β-Si3N4, Si interstitial (Si_{i}), charge -1, spin 1/2, about Cs symmetry, nucleus: Si with 4 N at 1.83 to 1.84 Å and 1 Si at 2.28 Å, 2.28 Å from the atom with the most spin; PBEsol on HSE06 geometries (remark: the isotropic part lacks core polarization); isotropic HFCC of ²⁹Si 21.0 MHz; axial component b of the ²⁹Si hyperfine tensor (A∥ = a + 2b) 0.51 MHz